DFT results

formula & system & theory & remark & C_Q(¹⁷O) [MHz] \\
\hline
low-density amorphous InGaZnO$_{4}$ (5.53 g/cm³) & O atom (bonded to 3 In; 3.07 Å from the defect) at an O vacancy (charge +2; the missing O was bonded to 2 In and 2 Zn; nearest metals In at 2.0 Å, Zn at 2.5 Å, In at 2.6 Å, Zn at 3.1 Å and Zn at 3.3 Å) & HSE06 on r2SCAN geometries & such values missed their lab check; a learned potential made the glass; includes a lasting rearrangement of the glass & 5.23 \\